Calculations on AgAsO4 (C2/c) with r²SCAN yield a mean Bader charge (Ag) of 1.32 e, a mean Bader charge (As) of 2.80 e and a mean Bader charge (O) of -1.03 e.

With r²SCAN+U, we obtain for K3CeBr6 (potassium cerium bromide) (P21/c) a mean Bader charge (K) of 0.86 e, a mean Bader charge (Ce) of 2.00 e and a mean Bader charge (Br) of -0.76 e.

With r²SCAN, we obtain for SrIrSn (C2/m) a mean Bader charge (Sr) of 1.39 e, a mean Bader charge (Ir) of -1.23 e and a mean Bader charge (Sn) of -0.17 e.

Calculations on Sr2PtGe2 (strontium platinum germanide) (C2/m) with r²SCAN yield a mean Bader charge (Sr) of 1.38 e, a mean Bader charge (Pt) of -1.30 e and a mean Bader charge (Ge) of -0.73 e.

With r²SCAN, we obtain for K2Pt(CO3)2 (C2/m) a mean Bader charge (K) of 0.88 e, a mean Bader charge (Pt) of 0.91 e, a mean Bader charge (C) of 2.33 e and a mean Bader charge (O) of -1.22 e.

Calculations on Co2GeO3 (P-1) with r²SCAN+U yield a mean Bader charge (Co) of 1.29 e, a mean Bader charge (Ge) of 1.33 e and a mean Bader charge (O) of -1.31 e.

Calculations on Ba3Mn2ScO9 (barium manganese scandium oxide) (P-3m1) with r²SCAN+U yield a mean Bader charge (Ba) of 1.57 e, a mean Bader charge (Mn) of 1.99 e, a mean Bader charge (Sc) of 2.07 e and a mean Bader charge (O) of -1.20 e.

Calculations on Tl2Lu3Cu5S8 (Cm) with r²SCAN yield a mean Bader charge (Tl) of 0.63 e, a mean Bader charge (Lu) of 1.95 e, a mean Bader charge (Cu) of 0.46 e and a mean Bader charge (S) of -1.18 e.

With r²SCAN+U, we obtain for Ba3CrZr2O9 (C2/m) a mean Bader charge (Ba) of 1.57 e, a mean Bader charge (Cr) of 2.10 e, a mean Bader charge (Zr) of 2.61 e and a mean Bader charge (O) of -1.34 e.

Calculations on Ba6SbAs2P (P21/c) with r²SCAN+rVV10 yield a mean Bader charge (Ba) of 1.27 e, a mean Bader charge (Sb) of -1.87 e, a mean Bader charge (As) of -1.91 e and a mean Bader charge (P) of -1.94 e.

With r²SCAN, we obtain for Cs8Ga5H15 (Fd-3) a mean Bader charge (Cs) of 0.79 e, a mean Bader charge (Ga) of 0.43 e and a mean Bader charge (H) of -0.56 e.

With r²SCAN, we obtain for Ag4Zn3In (Immm) a mean Bader charge (Ag) of -0.19 e, a mean Bader charge (Zn) of 0.19 e and a mean Bader charge (In) of 0.20 e.

With r²SCAN, we obtain for Yb3Cu6Sn5 intermetallic (Immm) a mean Bader charge (Yb) of 1.39 e, a mean Bader charge (Cu) of -0.34 e and a mean Bader charge (Sn) of -0.43 e.

Calculations on SmRuGe (samarium ruthenium germanide) (P4/nmm) with r²SCAN yield a mean Bader charge (Sm) of 1.41 e, a mean Bader charge (Ru) of -0.73 e and a mean Bader charge (Ge) of -0.68 e.

With r²SCAN, we obtain for La2InAl2 intermetallic (P4/mbm) a mean Bader charge (La) of 1.19 e, a mean Bader charge (In) of -1.02 e and a mean Bader charge (Al) of -0.68 e.

Calculations on Ag3AuTe2 (silver gold telluride) (Ibam) with r²SCAN+rVV10 yield a mean Bader charge (Ag) of 0.23 e, a mean Bader charge (Au) of -0.27 e and a mean Bader charge (Te) of -0.22 e.